First-principles data

Within r2SCAN on HSE06 geometries, Y(Al)–Ga(Al) in wurtzite AlN (charge +1, spin 1/2, about C1 symmetry, nucleus: N with 3 Al at 1.88 to 1.90 Å and 1 Ga at 1.90 Å, 2.85 Å from the atom with the most spin) is found to have a quadrupolar coupling constant C_Q for nitrogen-14 of 1.48 MHz and a Voronoi atomic spin population ρ of 0.079 electrons.